Simulation summary

Ca2Ag2Te2ICl [C2/m] by rev-vdW-DF2 (remark: doubtful: the cell and its end members may not have kept one structure) → energy of mixing from CaAgTeI and CaAgTeCl in the R-3m structure 9.172 meV/atom